compound & space group & system & theory & remark & result \\
\hline
Y$_{3}$LaSi$_{4}$ & Pm & Amm2 configuration, 39% heteroatomic pairs & r2SCAN & - & DOS within ~0.4 eV of E$_{F}$ 0.555 states/eV per atom \\
ordered Cd$_{0.875}$Zn$_{0.125}$Se$_{0.125}$Te$_{0.875}$ & R3m & - & vdW-DF2 & doubtful: it includes the strain energy of another functional's geometry & enthalpy of formation -0.42 eV/atom \\
PtHf$_{3}$S$_{6}$Se$_{2}$ & C2/m & - & vdW-DF & doubtful: it includes the strain energy of another functional's geometry & enthalpy of formation -1.32 eV/atom \\
tin ditelluride & P6$_{3}$mc & +3% [0001] uniaxial strain & HSE06+D3(BJ) & - & computed E$_{gap}$ 0.00 eV \\